Formula  Symmetry  System  Method  Ionization energy [eV]  lab value
stishovite (SiO2)  P42/mnm  (101) surface, 11.3 Å film  rVV10  7.2  SiO2 (amorphous): ionisation energy 9.4 eV
corundum-type lutetium(III) sulfide  -  (0001) face, film thickness 6.0 Å  PBEsol  4.7  -